Simulation summary

DFT (PBE) gives monoclinic Pb2Au4AsP2Sb (Cm) (remark: doubtful: the cell and its end members may not have kept one structure) a mixing enthalpy with respect to Cm Au4Pb2P3Sb and Cm Au4Pb2As3Sb of 0.158 meV per atom. RPBE gives monoclinic Pb2Au4As2PSb (Cm) (remark: doubtful: it includes the strain energy of another functional's geometry) a mixing enthalpy with respect to Cm Au4Pb2P3Sb and Cm Au4Pb2As3Sb of 7.146 meV per atom.